Crystal	Space group	System	Functional	Remark	Work function [eV]	lab value
LaCu₂	No. 191	(112̄0) facet, 4.3 Å thin film	PBEsol	-	3.65	-
beta-tin	-	(110) facet, 8.2 Å thin film	PBEsol	-	4.43	Sn (I41/amd): work function 4.28 eV (photoelectric)
AlB2-type tantalum diboride	-	(112̄0) facet, 7.7 Å thin film	rev-vdW-DF2	-	5.04	TaB2 (P6/mmm): work function 4.09 eV (298 K)
half-Heusler NiMnSb	No. 216	(110) facet, 4.1 Å thin film	PBEsol	-	4.46	-
tetrataenite (NiFe)	-	(110) facet, 8.7 Å thin film	PBEsol	-	4.70	-
LiMg₂Sn	No. 8	(010) facet, 8.1 Å thin film	PBEsol	-	3.83	-
Nb3Te4	P63/m	(0001) surface, 9.1 Å film	PBE	-	4.41	-
HfZr₂N₃	No. 71	(001) facet, 14.4 Å thin film	optB86b-vdW	-	3.22	-
HfNI	-	Te substituting for I in a sheet, 1 in 8	vdW-DF2	doubtful	4.93	-
ZrTiSi₂	No. 31	(100) facet, 7.4 Å thin film	PBEsol	-	3.78	-
RuIr	P4/mmm	(110) surface, 3.8 Å film	LDA	-	5.32	-
cesium monosilicide	No. 63	(001) facet, 11.7 Å thin film	AM05	-	1.54	-